Calculated properties

| crystal | symmetry | method | result |
|---|---|---|---|
| leucophanite (NaCaBeSi2O6F) | - | r2SCAN | Bader volume averaged over Na sites 8.3 Å^3; Bader volume averaged over Ca sites 11.8 Å^3; Bader volume averaged over Be sites 1.3 Å^3; Bader volume averaged over Si sites 2.8 Å^3; Bader volume averaged over O sites 15.6 Å^3; Bader volume averaged over F sites 15.1 Å^3 |
| HfNi2Pt | Cmcm | r2SCAN | Bader volume averaged over Hf sites 11.9 Å^3; Bader volume averaged over Ni sites 12.2 Å^3; Bader volume averaged over Pt sites 19.1 Å^3 |